We ran GGA-PBEsol on ordered GaP0.75Sb0.25 [#121] and found that its heat of formation is -0.30 eV atom⁻¹.